Crystal	Case	Theory	Remark	Result
gaseous AgS⁺	triplet, cation of: silver monosulfide	B2GP-PLYP-D3(BJ)//ωB97X-D3(BJ)	the singlet is spin-contaminated, so the true gap is probably about twice this	relative electronic energy of the singlet (triplet = 0) 0.46 eV
transition state of the gas-phase oxidative addition Ir(acac)(CO) + CH3OH → IrH(CH3O)(acac)(CO)	singlet path; acac: acetylacetonate	ωB97X-D3(BJ)	-	magnitude of the imaginary wavenumber 1174 cm-1; Hirshfeld partial charge summed over the first reactant's atoms 0.06 e